Computed values

Within GFN1-xTB (tight binding), rhombohedral Al<sub>4</sub>NPAs<sub>2</sub> (space group R3m, rhombohedral) (at 3 GPa) is found to have a cell volume per atom of 18.6 A^3/atom.